DFT results

Compound & Space group & Case & Method & Remark & Result \\
\hline
MgMnSi & P4/nmm & neutral vacant Mn site, periodic cell with 24 atoms & PBEsol+DMFT & - & max. long-lived d moment (PM state) 2.164 Bohr magnetons; highest instantaneous on-site magnetic moment of the d electrons 2.723 Bohr magnetons \\
Cr5Co & Cmmm & - & PBEsol+DMFT & - & max. long-lived d moment (PM state) 0.850 Bohr magnetons; highest instantaneous on-site magnetic moment of the d electrons 2.060 Bohr magnetons \\
Mn$_{2}$YGeSi & I4mm, tetragonal & (100) facet, film thickness 5.8 Å & PBEsol+DMFT & - & max. long-lived d moment (PM state) 3.001 Bohr magnetons; highest instantaneous on-site magnetic moment of the d electrons 3.257 Bohr magnetons \\
Ta$_3$CrC$_4$ & P4/mmm & - & PBEsol+DMFT & - & max. long-lived d moment (PM state) 1.601 Bohr magnetons; highest instantaneous on-site magnetic moment of the d electrons 2.373 Bohr magnetons \\
BaDy$_2$NiO$_5$ & Immm & - & PBEsol+DMFT & - & max. long-lived d moment (PM state) 1.829 Bohr magnetons; highest instantaneous on-site magnetic moment of the d electrons 1.883 Bohr magnetons \\
Ni$_6$Zn$_2$N & - & film, in (111) orientation,, ca. 12 Å thick, in the ordered crystal's own setting, outermost Ni sites occupied by Co & PBEsol+DMFT & - & max. long-lived d moment (PM state) 0.980 Bohr magnetons; highest instantaneous on-site magnetic moment of the d electrons 1.628 Bohr magnetons; effective mass enhancement 3.198 \\
NiAu$_4$(110) & I4/m & slab thickness = 4.5 Å & PBEsol+DMFT & - & max. long-lived d moment (PM state) 0.713 Bohr magnetons; highest instantaneous on-site magnetic moment of the d electrons 1.031 Bohr magnetons; effective mass enhancement 2.965 \\
FeIr$_3$ & P4/mmm & - & PBEsol+DMFT & - & max. long-lived d moment (PM state) 0.887 Bohr magnetons; highest instantaneous on-site magnetic moment of the d electrons 2.059 Bohr magnetons \\
NbCo$_3$ & R-3m & - & PBEsol+DMFT & - & max. long-lived d moment (PM state) 0.251 Bohr magnetons; highest instantaneous on-site magnetic moment of the d electrons 1.734 Bohr magnetons; effective mass enhancement 1.517 \\
HfZrRuCo & F-43m & - & PBEsol+DMFT & - & max. long-lived d moment (PM state) 0.637 Bohr magnetons; highest instantaneous on-site magnetic moment of the d electrons 1.516 Bohr magnetons; effective mass enhancement 1.927 \\
TaMnIr$_2$ & P4/mmm & - & PBEsol+DMFT & - & max. long-lived d moment (PM state) 3.003 Bohr magnetons; highest instantaneous on-site magnetic moment of the d electrons 3.302 Bohr magnetons \\
BaNiAuP(100) & P4/nmm & slab thickness = 5.8 Å & PBEsol+DMFT & - & max. long-lived d moment (PM state) 0.129 Bohr magnetons; highest instantaneous on-site magnetic moment of the d electrons 1.006 Bohr magnetons; effective mass enhancement 1.153 \\
CoPd$_3$ & P4/mmm & - & PBEsol+DMFT & - & max. long-lived d moment (PM state) 1.877 Bohr magnetons; highest instantaneous on-site magnetic moment of the d electrons 2.017 Bohr magnetons \\
ZrTiSeTe$_3$ & Pm & Fe dopant on a Ti site, Fe doping level: 25% & PBEsol+DMFT & - & max. long-lived d moment (PM state) 2.387 Bohr magnetons; highest instantaneous on-site magnetic moment of the d electrons 2.646 Bohr magnetons \\
ilmenite NiTiO$_3$(11-20) & R-3 & slab thickness = 5.0 Å & PBEsol+DMFT & not the ground state & max. long-lived d moment (PM state) 1.879 Bohr magnetons; highest instantaneous on-site magnetic moment of the d electrons 1.916 Bohr magnetons \\
CrBO$_4$(100) & I-4 & slab thickness = 4.6 Å & PBEsol+DMFT & - & max. long-lived d moment (PM state) 1.005 Bohr magnetons; highest instantaneous on-site magnetic moment of the d electrons 1.810 Bohr magnetons; effective mass enhancement 3.385 \\
NaFeH3 & P63/mmc & Li substituting for Fe, 1 in 6 & PBEsol+DMFT & - & max. long-lived d moment (PM state) 2.682 Bohr magnetons; highest instantaneous on-site magnetic moment of the d electrons 2.807 Bohr magnetons \\
BaVS2O8 & R-3 & - & PBEsol+DMFT & - & max. long-lived d moment (PM state) 2.963 Bohr magnetons; highest instantaneous on-site magnetic moment of the d electrons 3.014 Bohr magnetons \\
WMo$_2$Co$_2$(100) & I4mm & slab thickness = 10.8 Å & PBEsol+DMFT & - & max. long-lived d moment (PM state) 1.001 Bohr magnetons; highest instantaneous on-site magnetic moment of the d electrons 1.832 Bohr magnetons; effective mass enhancement 2.114 \\
CoAgRu & P2/m & - & PBEsol+DMFT & - & max. long-lived d moment (PM state) 1.518 Bohr magnetons; highest instantaneous on-site magnetic moment of the d electrons 1.839 Bohr magnetons; effective mass enhancement 3.100 \\
Ti$_2$Zn$_5$Sn & Pbam & - & PBEsol+DMFT & - & max. long-lived d moment (PM state) 0.224 Bohr magnetons; highest instantaneous on-site magnetic moment of the d electrons 1.764 Bohr magnetons \\
YNiZnSi$_2$(100) & I-4m2 & slab thickness = 5.9 Å & PBEsol+DMFT & - & max. long-lived d moment (PM state) 0.075 Bohr magnetons; highest instantaneous on-site magnetic moment of the d electrons 0.980 Bohr magnetons; effective mass enhancement 1.099 \\
Mo3WSe4S4 & Cm & - & PBEsol+DMFT & - & max. long-lived d moment (PM state) 0.077 Bohr magnetons; highest instantaneous on-site magnetic moment of the d electrons 1.740 Bohr magnetons \\
Fe$_2$Ir$_5$Ni$_2$(100) & C2/m & slab thickness = 10.5 Å & PBEsol+DMFT & not the ground state & max. long-lived d moment (PM state) 2.641 Bohr magnetons; highest instantaneous on-site magnetic moment of the d electrons 2.851 Bohr magnetons \\